Computed values

Crystal	Symmetry	Functional	Crystallographic density Dx [g cm⁻³]	Mean NN distance [Å]	a [Å]	c-axis length [Å]	Average of the 4 shortest interatomic distances from the Sb site [Å]
GaAlSb2	P-4m2	LDA	4.986	2.636	4.314	6.088	2.640